Simulation summary

Within r2SCAN+rVV10, Gd8C4Br3 (R-3m) is found to have a formation energy from the elements of -0.97 eV/atom.

Al3Ru2Re3V2 (R-3m) (non-spin-polarized) was studied in DFT-r2SCAN, where its formation energy from the elements equals -0.40 eV/atom.